Compound, Space group, Case, Theory, Remark, Result
Mg₃BN₃, P4/mmm, "Si-for-N substitution (SiN) (6-fold site), substitution level 1/24", AM05, "doubtful: the moment doesn't fit the electron count, so bands are partly filled on this k-mesh", total magnetic moment per cell 1.103 Bohr magnetons; largest on-site spin moment 0.197 Bohr magnetons
MnPdCo5Ni, Amm2, -, PET-OMat-S (machine-learned potential), -, cell volume per atom 11.7 Å³/atom
RbC, Pnma, "(010) surface plane, 11.7 Å thick layer", DFT (PBEsol), -, EA 0.72 eV
TiTa2Ge3Si3, C2, "(001) surface, 13.3 Å film", PET-OMat-S (machine-learned potential), -, surface energy 1.74 J/m²
NiAgCu₂In₂, P3m1, "(112̄0) surface plane, 4.4 Å thick layer", DFT (PBEsol), -, theoretical electronic band gap 0.00 eV
ilmenite NiTiO3, R-3, "P substituting for O, 1 in 24", hybrid DFT (HSE06), not the ground state, theoretical largest spacing between adjacent energy levels near the Fermi level 1.745 eV; theoretical HOMO-LUMO gap 1.745 eV; total magnetic moment per cell 15 Bohr magnetons; largest on-site spin moment 1.723 Bohr magnetons
GdTi₁₅C₁₆, Im3̄m, -, DFT (PBEsol), -, "near-Fermi-level density of states (DOS, window half-width ≈ 0.4 eV) 0.177 states/eV per atom; spin polarization near EF 0.80 %; largest on-site spin moment 6.712 Bohr magnetons"
Pt2S2SeTe, Cm, "Cr substituting for Pt (next to 1 S, 2 Se and 3 Te), 1 in 12", DFT (r2SCAN), doubtful: it includes the strain energy of another functional's geometry, substitution energy E_sub -0.27 eV
Nb₂IrPd, P4/mmm, "(110) surface plane, 6.0 Å thick layer", DFT (r2SCAN), -, mean nearest-neighbor separation 2.702 Å; slab thickness between the outermost nuclei 4.077 Å; shortest nearest-neighbor distance 2.649 Å
Sb₄Te₃, R3̄m, "Ir-for-Sb substitution (IrSb) (3-fold site), substitution level 1/16", DFT (r2SCAN), -, a-axis lattice constant 4.307 Å; c 41.84 Å; average distance from the dopant site to its 3 nearest neighbors 2.692 Å; relative change in mean atomic volume -4.036 %
Ca₂AuGa, Fm3̄m, -, MACE-MPA-0 (machine-learned potential), -, polycrystalline P-wave velocity 3.385 km/s; transverse elastic wave velocity in the polycrystal 1.862 km/s; elastic-constant Debye temperature TD 212.2 K
HfTiSnS₆, P3m1, "neutral S vacancy (VS) (site 1 of 6), 36-atom supercell, elemental reference states", PET-OMat-S+D3(BJ) (machine-learned potential), -, defect formation energy 2.18 eV